With r2SCAN meta-GGA, we obtain for AcMg$_{2}$Pt (Cmcm, No. 63) an interband ε2 (0.5 eV) of 66, an interband ε2 (0.75 eV) of 50, an interband ε2 (1 eV) of 35, an interband ε2 (1.25 eV) of 24, an interband ε2 (1.5 eV) of 21 and an interband ε2 (2 eV) of 19.
Calculations on V$_{3}$Fe (Fm$\bar{3}$m, No. 225) with r2SCAN meta-GGA yield an electrons per atom (filled shells, V 3d) of 4.0, a band centre from the Fermi level (filled shells, V 3d) of -1.61 eV, an electrons per atom (filled shells, Fe 3d) of 6.8 and a band centre from the Fermi level (filled shells, Fe 3d) of -2.45 eV.
With r2SCAN+rVV10, we obtain for BaCaFeSe$_{3}$ (Cmcm, No. 63) a distance to the next valence band of its spin of 0.86 eV.
Calculations on La2Si2O7 (P1) with r2SCAN meta-GGA yield a distance to the next valence band of 0.06 eV.